Calculated properties

Compound & Space group & System & Theory & Result \\
\hline
CaYRh₄ & F-43m & - & HSE06 hybrid DFT & DOS within ~0.4 eV of E_F 0.587 states/eV per atom; ω_max(Γ) of the simulation cell 260.1 cm^-1 \\
tetragonal Heusler FeRh₂Sn & - & - & r2SCAN meta-GGA & DOS within ~0.4 eV of E_F 0.464 states/eV per atom; spin polarization around the Fermi energy -42.00 %; maximum local spin moment 3.397 μ_B \\
Ba₆SrCa₂Zn₃ & Cmm2 & - & BEEF-vdW & DOS within ~0.4 eV of E_F 1.242 states/eV per atom; mixing energy relative to Ba₂SrZn and Ba₂CaZn in the P4mm structure 1.370 meV atom⁻¹ \\
Ta₄NbMo₂ & Cmmm & - & HSE12 & DOS within ~0.4 eV of E_F 0.555 states/eV per atom; mixing energy relative to Ta₄Nb₃ and Ta₄Mo₃ in the P6/mmm structure -12.89 meV atom⁻¹ \\
Ti₄CN & Cmmm & - & GGA-PBEsol & DOS within ~0.4 eV of E_F 0.584 states/eV per atom; ω_max(Γ) of the simulation cell 699.7 cm^-1 \\
Hf₂SnS₄TeSe & Cm & - & rVV10 & DOS within ~0.4 eV of E_F 0.218 states/eV per atom; ω_max(Γ) of the simulation cell 303.9 cm^-1; mixing energy relative to Hf₂SnS₄Se₂ and Hf₂SnS₄Te₂ in the Cm structure -8.486 meV atom⁻¹ \\
TaMo₃Se₇Te & P3m1 & P = 4.5 GPa & rVV10 & DOS within ~0.4 eV of E_F 0.257 states/eV per atom \\
L12 TaCo₃ & Pm-3m & - & optPBE-vdW & DOS within ~0.4 eV of E_F 1.097 states/eV per atom \\
VRuCo2 & P4/mmm & - & GGA-PBEsol & DOS within ~0.4 eV of E_F 1.021 states/eV per atom; ω_max(Γ) of the simulation cell 307.5 cm^-1 \\
Sn₃SiCGe₃ & Amm2 & - & mBEEF & DOS within ~0.4 eV of E_F 0.189 states/eV per atom \\
CaPt₃Al₂ & P6/mmm & - & HSE06 hybrid DFT & DOS within ~0.4 eV of E_F 0.209 states/eV per atom; ω_max(Γ) of the simulation cell 393.3 cm^-1 \\
GeMoO₄ & I4₁md & - & SCAN & DOS within ~0.4 eV of E_F 0.145 states/eV per atom; spin polarization around the Fermi energy 96.38 %; maximum local spin moment 1.811 μ_B \\